Calculated properties

B2 ZnAu in Pm-3m, No. 221 by DFT-r2SCAN -> average on-site force constant of Au 66 N/m, average on-site force constant of Zn 70 N/m
garnet-type W2Nd3Li3O12 by DFT-r2SCAN -> average on-site force constant of Li 92 N/m, average on-site force constant of Nd 210 N/m, average on-site force constant of W 587 N/m, average on-site force constant of O 213 N/m
LiVPO4 in Cmcm by r2SCAN+U -> average on-site force constant of Li 67 N/m, average on-site force constant of V 222 N/m, average on-site force constant of P 1016 N/m, average on-site force constant of O 342 N/m
monoclinic Sn2Cd2AsP3 in C2, No. 5 by r2SCAN+rVV10 -> average on-site force constant of Cd 93 N/m, average on-site force constant of Sn 180 N/m, average on-site force constant of As 153 N/m, average on-site force constant of P 158 N/m
tetragonal C8H9F8N4NiSb in P4/nmm, No. 129 by r2SCAN+rVV10 -> average on-site force constant of Ni 204 N/m, average on-site force constant of Sb 821 N/m, average on-site force constant of C 833 N/m, average on-site force constant of N 655 N/m, average on-site force constant of H 221 N/m, average on-site force constant of F 150 N/m
trigonal V2Sc4O9 in P-3c1, No. 165 by r2SCAN+U -> average on-site force constant of Sc 249 N/m, average on-site force constant of V 277 N/m, average on-site force constant of O 182 N/m
trigonal SnBiSbO6 in P-31c, No. 163 by DFT-r2SCAN -> average on-site force constant of Bi 136 N/m, average on-site force constant of Sn 431 N/m, average on-site force constant of Sb 573 N/m, average on-site force constant of O 205 N/m
orthorhombic La3O4Br in Cmcm, No. 63 by DFT-r2SCAN -> average on-site force constant of La 206 N/m, average on-site force constant of O 125 N/m, average on-site force constant of Br 34 N/m
Co2FeO4 in Imma by r2SCAN+U -> average on-site force constant of Co 316 N/m, average on-site force constant of Fe 258 N/m, average on-site force constant of O 229 N/m
orthorhombic C12H16N6Zn in Fddd, No. 70 by r2SCAN+rVV10 -> average on-site force constant of Zn 202 N/m, average on-site force constant of C 803 N/m, average on-site force constant of N 655 N/m, average on-site force constant of H 235 N/m
triclinic FeSi4P4 in P1, No. 1 by DFT-r2SCAN -> average on-site force constant of Fe 287 N/m, average on-site force constant of Si 222 N/m, average on-site force constant of P 235 N/m
monoclinic CuSeO4 (cupric selenate) in P2_1/m, No. 11 by DFT-r2SCAN -> average on-site force constant of Cu 185 N/m, average on-site force constant of Se 869 N/m, average on-site force constant of O 257 N/m
half-Heusler ScNiBi in F-43m by DFT-r2SCAN -> average on-site force constant of Sc 116 N/m, average on-site force constant of Ni 109 N/m, average on-site force constant of Bi 156 N/m
monoclinic InSeS in P2_1/c, No. 14 by r2SCAN+rVV10 -> average on-site force constant of In 128 N/m, average on-site force constant of Se 122 N/m, average on-site force constant of S 114 N/m
tetragonal Cd4MgS5 in I-4, No. 82 by r2SCAN+rVV10 -> average on-site force constant of Mg 114 N/m, average on-site force constant of Cd 99 N/m, average on-site force constant of S 129 N/m
BaGaAlO4 in C2 by DFT-r2SCAN -> average on-site force constant of Ba 88 N/m, average on-site force constant of Ga 395 N/m, average on-site force constant of Al 464 N/m, average on-site force constant of O 247 N/m
tetragonal GaCuSr2O3S in P4/nmm, No. 129 by DFT-r2SCAN -> average on-site force constant of Sr 120 N/m, average on-site force constant of Cu 41 N/m, average on-site force constant of Ga 292 N/m, average on-site force constant of O 161 N/m, average on-site force constant of S 108 N/m
tetragonal Mn2CaF6 in P4_2/mnm, No. 136 by r2SCAN+U -> average on-site force constant of Ca 164 N/m, average on-site force constant of Mn 159 N/m, average on-site force constant of F 89 N/m
tetragonal NaGdRe4O16·4H2O in P-4n2, No. 118 by DFT-r2SCAN -> average on-site force constant of Na 33 N/m, average on-site force constant of Gd 224 N/m, average on-site force constant of Re 1272 N/m, average on-site force constant of O 365 N/m, average on-site force constant of H 270 N/m
tetragonal TiCu4S4 in I-42m, No. 121 by DFT-r2SCAN -> average on-site force constant of Cu 69 N/m, average on-site force constant of Ti 300 N/m, average on-site force constant of S 158 N/m
zinc-blende mercury(II) selenide by r2SCAN+rVV10 -> average on-site force constant of Hg 65 N/m, average on-site force constant of Se 108 N/m
monoclinic CuPbP2O7 in P2_1/c, No. 14 by DFT-r2SCAN -> average on-site force constant of Pb 79 N/m, average on-site force constant of Cu 196 N/m, average on-site force constant of P 975 N/m, average on-site force constant of O 344 N/m
EuVO4 in I41/amd by DFT-r2SCAN -> average on-site force constant of Eu 191 N/m, average on-site force constant of V 794 N/m, average on-site force constant of O 231 N/m
cubic Rh3La4 in I-43d, No. 220 by DFT-r2SCAN -> average on-site force constant of La 67 N/m, average on-site force constant of Rh 33 N/m
monoclinic Zr2SeS3 in C2/m, No. 12 by r2SCAN+rVV10 -> average on-site force constant of Zr 166 N/m, average on-site force constant of Se 118 N/m, average on-site force constant of S 125 N/m
orthorhombic BiAg2O3 in Pnn2, No. 34 by DFT-r2SCAN -> average on-site force constant of Ag 87 N/m, average on-site force constant of Bi 260 N/m, average on-site force constant of O 130 N/m
FrZnI3 in Cmc21 by r2SCAN+rVV10 -> average on-site force constant of Fr 17 N/m, average on-site force constant of Zn 89 N/m, average on-site force constant of I 54 N/m
rhombohedral PtTe in R-3m, No. 166 by r2SCAN+rVV10 -> average on-site force constant of Pt 190 N/m, average on-site force constant of Te 140 N/m
trigonal ZrGa5La3O14 in P321, No. 150 by DFT-r2SCAN -> average on-site force constant of La 169 N/m, average on-site force constant of Ga 364 N/m, average on-site force constant of Zr 377 N/m, average on-site force constant of O 212 N/m
monoclinic ZrHg3Se2Cl6 in P2_1/c, No. 14 by r2SCAN+rVV10 -> average on-site force constant of Hg 107 N/m, average on-site force constant of Zr 216 N/m, average on-site force constant of Se 153 N/m, average on-site force constant of Cl 65 N/m
monoclinic NiBaAtO6 in C2, No. 5 by r2SCAN+U -> average on-site force constant of Ba 83 N/m, average on-site force constant of Ni 365 N/m, average on-site force constant of At 683 N/m, average on-site force constant of O 190 N/m
Mo3Sb7 in Im-3m by DFT-r2SCAN -> average on-site force constant of Mo 223 N/m, average on-site force constant of Sb 111 N/m